Simulation summary

Calculations on Be on C's site in 4H-SiC [P63mc] (4H polytype, quasi-cubic (k) C site, charge -2) with DFT (r2SCAN) yield a distance from Be to Si (the 4 nearest Si) of 1.94 Å and a stretching force constant between Be and Si (the 4 nearest Si) of 14.3 eV/Å².